Calculated properties

O2 Zn1 (Pa-3, No. 205) / SevenNet-l3i5 (machine-learned potential) / volume 10 Å³/atom
Ti2ZnN MAX phase / AM05 / volume 13 Å³/atom